DFT results

At the DFT (r2SCAN) level, ordered K1.5Na1.5SbO4 [P2] (remark: doubtful: it includes the strain energy of another functional's geometry) shows an energy of mixing from K3SbO4 and Na3SbO4 in the P2/c structure of 51.11 meV/atom. According to DFT-LDA, rocksalt NSc [Fm-3m] has a density of states within about 0.4 eV of the Fermi level of 0.040 states/eV per atom. According to rev-vdW-DF2, C substituting for N (site 3 of 3) in Hf3Zr2N5 [Immm] (10% C) (remark: doubtful: the k-mesh, or the interpolation on it, may be too coarse) has a density of states within about 0.4 eV of the Fermi level of 0.279 states/eV per atom. According to MEAM (force field), a (001)-oriented surface of Pd3Ti2 [Cmcm] (film thickness 9.1 Å) has a surface energy of 2.05 J/m². At the DFT (PBEsol) level, MnZnTe2 [R3m] (remark: not the ground state) shows a largest spin moment on one atom of 4.233 μB. According to HSE06+D3(BJ), substitutional Y on the La site (site 2 of 2) in C-type La2O3 (substitution level 1/16) has a calculated widest gap near the Fermi level of 4.845 eV and a calculated gap between filled and empty levels of 4.845 eV. When La2O3 (C-form, Ia-3) is measured, the optical gap is 5.6 eV (film, onset of strong absorption, UV absorption edge). According to DFT (PBE), a neutral N interstitial in NbMo2CN2 [P3m1] (24-atom cell) has a largest shift of a host atom of 0.517 Å. According to PBE+rVV10L, a thin film exposing the (100) face of ordered NiGe0.5Si0.5 (~9 Å thick, outermost Ge replaced by Ti) has a work function of 3.81 eV. At the EAM (force field) level, a (11-20)-oriented surface of CuNi [P-6m2] (film thickness 4.9 Å) shows a surface energy of 2.78 J/m². According to DFT (r2SCAN), a (001)-oriented surface of Cr2Ge6Mo [C222] (film thickness 20.0 Å) (remark: doubtful: it includes the strain energy of another functional's geometry) has a surface energy of 1.27 J/m². At the DFT (PBEsol) level, ordered SnPb3Se2.5Te0.5S [Pm] shows a volume of 28.0 Å³ per atom. At the PBEsol+D3(BJ) level, Se substituting for Cl in α-MgCl2 [R-3m] (under +2% of biaxial strain in the (0001) plane, 12.5% Se) shows a net spin moment of the cell of 0.985 μB and a largest spin moment on one atom of 0.667 μB.